Simulation summary

single gas-phase pair of neutral Y and Rh atoms, lowest electronic state found, classical scattering, repulsive part of the potential, vs. center-of-mass energy / scalar-relativistic MP2 (remark: not checked against measurements; less sure, as one determinant describes the pair poorly; far from CCSD(T), as second order isn't enough) / momentum-transfer cross section (at 100 eV) 4.42 Å² / momentum-transfer cross section (at 300 eV) 2.99 Å² / momentum-transfer cross section (at 1000 eV) 1.74 Å² / momentum-transfer cross section (at 3000 eV) 0.916 Å²
single gas-phase pair of neutral Sc and Mo atoms, lowest electronic state found, classical scattering, repulsive part of the potential, vs. center-of-mass energy / scalar-relativistic MP2 (remark: not checked against measurements; less sure, as one determinant describes the pair poorly; far from CCSD(T), as second order isn't enough) / momentum-transfer cross section (at 100 eV) 3.77 Å² / momentum-transfer cross section (at 300 eV) 2.40 Å² / momentum-transfer cross section (at 1000 eV) 1.32 Å²
single gas-phase pair of neutral Be and Re atoms, lowest electronic state found, classical scattering, repulsive part of the potential, vs. center-of-mass energy / scalar-relativistic PBE0 (remark: not checked against measurements) / momentum-transfer cross section (at 100 eV) 2.36 Å² / momentum-transfer cross section (at 300 eV) 1.33 Å² / momentum-transfer cross section (at 1000 eV) 0.626 Å² / momentum-transfer cross section (at 3000 eV) 0.277 Å²
single gas-phase pair of neutral Mo and Ag atoms, lowest electronic state found, classical scattering, repulsive part of the potential, vs. center-of-mass energy / scalar-relativistic r²SCAN (remark: not checked against measurements) / momentum-transfer cross section (at 100 eV) 4.87 Å² / momentum-transfer cross section (at 300 eV) 3.12 Å² / momentum-transfer cross section (at 1000 eV) 1.81 Å² / momentum-transfer cross section (at 3000 eV) 0.982 Å²
single gas-phase pair of neutral K and Sb atoms, lowest electronic state found, classical scattering, repulsive part of the potential, vs. center-of-mass energy / scalar-relativistic ωB97M-V (remark: not checked against measurements) / momentum-transfer cross section (at 100 eV) 4.80 Å² / momentum-transfer cross section (at 300 eV) 2.82 Å² / momentum-transfer cross section (at 1000 eV) 1.43 Å² / momentum-transfer cross section (at 3000 eV) 0.700 Å²
an isolated pair of neutral O and Ag atoms, lowest electronic state found, classical scattering by the repulsive part of the potential, by centre-of-mass energy / scalar-relativistic ωB97M-V (remark: not checked against measurements) / momentum-transfer cross section (at 100 eV) 2.76 Å² / momentum-transfer cross section (at 300 eV) 1.64 Å² / momentum-transfer cross section (at 1000 eV) 0.841 Å² / momentum-transfer cross section (at 3000 eV) 0.385 Å²
single gas-phase pair of neutral C and Se atoms, lowest electronic state found, classical scattering, repulsive part of the potential, vs. center-of-mass energy / scalar-relativistic ωB97M-V (remark: not checked against measurements) / momentum-transfer cross section (at 100 eV) 2.36 Å² / momentum-transfer cross section (at 300 eV) 1.31 Å² / momentum-transfer cross section (at 1000 eV) 0.594 Å² / momentum-transfer cross section (at 3000 eV) 0.250 Å²
single gas-phase pair of neutral Ir and Pt atoms, lowest electronic state found, classical scattering, repulsive part of the potential, vs. center-of-mass energy / scalar-relativistic LDA (remark: not checked against measurements) / momentum-transfer cross section (at 100 eV) 5.33 Å² / momentum-transfer cross section (at 300 eV) 3.68 Å² / momentum-transfer cross section (at 1000 eV) 2.25 Å² / momentum-transfer cross section (at 3000 eV) 1.32 Å²
free pair of neutral niobium atoms, lowest electronic state found, classical scattering, repulsive part of the potential, vs. center-of-mass energy / scalar-relativistic PBE0 (remark: not checked against measurements) / momentum-transfer cross section (at 100 eV) 4.42 Å² / momentum-transfer cross section (at 300 eV) 2.98 Å² / momentum-transfer cross section (at 1000 eV) 1.71 Å² / momentum-transfer cross section (at 3000 eV) 0.891 Å²
single gas-phase pair of neutral O and Y atoms, lowest electronic state found, classical scattering, repulsive part of the potential, vs. center-of-mass energy / scalar-relativistic r²SCAN (remark: not checked against measurements) / momentum-transfer cross section (at 100 eV) 2.58 Å² / momentum-transfer cross section (at 300 eV) 1.60 Å² / momentum-transfer cross section (at 1000 eV) 0.779 Å² / momentum-transfer cross section (at 3000 eV) 0.346 Å²
single gas-phase pair of neutral Cu and Zr atoms, lowest electronic state found, classical scattering, repulsive part of the potential, vs. center-of-mass energy / scalar-relativistic CCSD(T) (remark: not checked against measurements; less sure, as one determinant describes the pair poorly) / momentum-transfer cross section (at 100 eV) 3.84 Å² / momentum-transfer cross section (at 300 eV) 2.42 Å² / momentum-transfer cross section (at 1000 eV) 1.38 Å² / momentum-transfer cross section (at 3000 eV) 0.735 Å²
single gas-phase pair of neutral Zr and Pt atoms, lowest electronic state found, classical scattering, repulsive part of the potential, vs. center-of-mass energy / scalar-relativistic ωB97M-V (remark: not checked against measurements) / momentum-transfer cross section (at 100 eV) 4.92 Å² / momentum-transfer cross section (at 300 eV) 3.32 Å² / momentum-transfer cross section (at 1000 eV) 1.96 Å² / momentum-transfer cross section (at 3000 eV) 1.09 Å²
single gas-phase pair of neutral Be and Lu atoms, lowest electronic state found, classical scattering, repulsive part of the potential, vs. center-of-mass energy / scalar-relativistic PBE0 (remark: not checked against measurements) / momentum-transfer cross section (at 100 eV) 2.38 Å² / momentum-transfer cross section (at 300 eV) 1.31 Å² / momentum-transfer cross section (at 1000 eV) 0.605 Å² / momentum-transfer cross section (at 3000 eV) 0.267 Å²
single gas-phase pair of neutral N and Rh atoms, lowest electronic state found, classical scattering, repulsive part of the potential, vs. center-of-mass energy / scalar-relativistic MP2 (remark: not checked against measurements; far from CCSD(T), as second order isn't enough) / momentum-transfer cross section (at 100 eV) 2.36 Å² / momentum-transfer cross section (at 300 eV) 1.49 Å² / momentum-transfer cross section (at 1000 eV) 0.762 Å² / momentum-transfer cross section (at 3000 eV) 0.341 Å²
single gas-phase pair of neutral Co and Nb atoms, lowest electronic state found, classical scattering, repulsive part of the potential, vs. center-of-mass energy / scalar-relativistic PBE0 (remark: not checked against measurements) / momentum-transfer cross section (at 100 eV) 3.56 Å² / momentum-transfer cross section (at 300 eV) 2.33 Å² / momentum-transfer cross section (at 1000 eV) 1.35 Å² / momentum-transfer cross section (at 3000 eV) 0.717 Å²
an isolated pair of neutral Al and Se atoms, lowest electronic state found, classical scattering by the repulsive part of the potential, by centre-of-mass energy / scalar-relativistic LDA (remark: not checked against measurements) / momentum-transfer cross section (at 100 eV) 3.27 Å² / momentum-transfer cross section (at 300 eV) 1.87 Å²
single gas-phase pair of neutral Au and Tl atoms, lowest electronic state found, classical scattering, repulsive part of the potential, vs. center-of-mass energy / scalar-relativistic PBE0 (remark: not checked against measurements) / momentum-transfer cross section (at 100 eV) 6.20 Å² / momentum-transfer cross section (at 300 eV) 4.11 Å² / momentum-transfer cross section (at 1000 eV) 2.42 Å² / momentum-transfer cross section (at 3000 eV) 1.39 Å²
single gas-phase pair of neutral Pt and Bi atoms, lowest electronic state found, classical scattering, repulsive part of the potential, vs. center-of-mass energy / scalar-relativistic PBE0 (remark: not checked against measurements) / momentum-transfer cross section (at 100 eV) 6.14 Å² / momentum-transfer cross section (at 300 eV) 4.13 Å² / momentum-transfer cross section (at 1000 eV) 2.44 Å² / momentum-transfer cross section (at 3000 eV) 1.41 Å²
an isolated pair of neutral Zr and Hg atoms, lowest electronic state found, classical scattering by the repulsive part of the potential, by centre-of-mass energy / scalar-relativistic ωB97M-V (remark: not checked against measurements) / momentum-transfer cross section (at 100 eV) 5.42 Å² / momentum-transfer cross section (at 300 eV) 3.49 Å² / momentum-transfer cross section (at 1000 eV) 2.02 Å² / momentum-transfer cross section (at 3000 eV) 1.12 Å²
an isolated pair of neutral Ni and La atoms, lowest electronic state found, classical scattering by the repulsive part of the potential, by centre-of-mass energy / scalar-relativistic LDA (remark: not checked against measurements) / momentum-transfer cross section (at 100 eV) 3.99 Å² / momentum-transfer cross section (at 300 eV) 2.67 Å² / momentum-transfer cross section (at 1000 eV) 1.55 Å² / momentum-transfer cross section (at 3000 eV) 0.827 Å²
single gas-phase pair of neutral Ca and Se atoms, lowest electronic state found, classical scattering, repulsive part of the potential, vs. center-of-mass energy / scalar-relativistic CCSD(T) (remark: not checked against measurements; less sure, as one determinant describes the pair poorly) / momentum-transfer cross section (at 100 eV) 4.07 Å² / momentum-transfer cross section (at 300 eV) 2.39 Å² / momentum-transfer cross section (at 1000 eV) 1.16 Å²
single gas-phase pair of neutral P and Te atoms, lowest electronic state found, classical scattering, repulsive part of the potential, vs. center-of-mass energy / scalar-relativistic Hartree-Fock (remark: not checked against measurements) / momentum-transfer cross section (at 100 eV) 4.42 Å² / momentum-transfer cross section (at 300 eV) 2.57 Å² / momentum-transfer cross section (at 1000 eV) 1.31 Å² / momentum-transfer cross section (at 3000 eV) 0.624 Å²
single gas-phase pair of neutral Sn and Ir atoms, lowest electronic state found, classical scattering, repulsive part of the potential, vs. center-of-mass energy / scalar-relativistic PBE0 (remark: not checked against measurements) / momentum-transfer cross section (at 100 eV) 5.59 Å² / momentum-transfer cross section (at 300 eV) 3.70 Å² / momentum-transfer cross section (at 1000 eV) 2.13 Å² / momentum-transfer cross section (at 3000 eV) 1.21 Å²
single gas-phase pair of neutral N and W atoms, lowest electronic state found, classical scattering, repulsive part of the potential, vs. center-of-mass energy / scalar-relativistic r²SCAN (remark: not checked against measurements) / momentum-transfer cross section (at 100 eV) 2.63 Å² / momentum-transfer cross section (at 300 eV) 1.66 Å² / momentum-transfer cross section (at 1000 eV) 0.856 Å² / momentum-transfer cross section (at 3000 eV) 0.409 Å²
single gas-phase pair of neutral Mn and Ge atoms, lowest electronic state found, classical scattering, repulsive part of the potential, vs. center-of-mass energy / scalar-relativistic MP2 (remark: not checked against measurements; less sure, as one determinant describes the pair poorly) / momentum-transfer cross section (at 100 eV) 3.63 Å² / momentum-transfer cross section (at 300 eV) 2.24 Å²
single gas-phase pair of neutral N and Nb atoms, lowest electronic state found, classical scattering, repulsive part of the potential, vs. center-of-mass energy / scalar-relativistic ωB97M-V (remark: not checked against measurements) / momentum-transfer cross section (at 100 eV) 2.45 Å² / momentum-transfer cross section (at 300 eV) 1.52 Å² / momentum-transfer cross section (at 1000 eV) 0.736 Å² / momentum-transfer cross section (at 3000 eV) 0.326 Å²
an isolated pair of neutral Mo and La atoms, lowest electronic state found, classical scattering by the repulsive part of the potential, by centre-of-mass energy / scalar-relativistic CCSD(T) (remark: not checked against measurements) / momentum-transfer cross section (at 100 eV) 5.26 Å²
single gas-phase pair of neutral Ca and Br atoms, lowest electronic state found, classical scattering, repulsive part of the potential, vs. center-of-mass energy / scalar-relativistic MP2 (remark: not checked against measurements; less sure, as one determinant describes the pair poorly) / momentum-transfer cross section (at 100 eV) 4.26 Å² / momentum-transfer cross section (at 300 eV) 2.46 Å² / momentum-transfer cross section (at 1000 eV) 1.19 Å²
single gas-phase pair of neutral He and S atoms, lowest electronic state found, classical scattering, repulsive part of the potential, vs. center-of-mass energy / scalar-relativistic Hartree-Fock (remark: not checked against measurements) / momentum-transfer cross section (at 100 eV) 1.09 Å² / momentum-transfer cross section (at 300 eV) 0.523 Å² / momentum-transfer cross section (at 1000 eV) 0.166 Å² / momentum-transfer cross section (at 3000 eV) 0.0479 Å²
single gas-phase pair of neutral Ni and In atoms, lowest electronic state found, classical scattering, repulsive part of the potential, vs. center-of-mass energy / scalar-relativistic CCSD(T) (remark: not checked against measurements) / momentum-transfer cross section (at 100 eV) 4.34 Å² / momentum-transfer cross section (at 300 eV) 2.74 Å²
free pair of neutral gold atoms, lowest electronic state found, classical scattering, repulsive part of the potential, vs. center-of-mass energy / scalar-relativistic ωB97M-V (remark: not checked against measurements) / momentum-transfer cross section (at 100 eV) 5.97 Å² / momentum-transfer cross section (at 300 eV) 3.97 Å² / momentum-transfer cross section (at 1000 eV) 2.34 Å² / momentum-transfer cross section (at 3000 eV) 1.36 Å²
single gas-phase pair of neutral V and Hf atoms, lowest electronic state found, classical scattering, repulsive part of the potential, vs. center-of-mass energy / scalar-relativistic CCSD(T) (remark: not checked against measurements; less sure, as one determinant describes the pair poorly) / momentum-transfer cross section (at 100 eV) 3.91 Å² / momentum-transfer cross section (at 300 eV) 2.54 Å² / momentum-transfer cross section (at 1000 eV) 1.46 Å² / momentum-transfer cross section (at 3000 eV) 0.791 Å²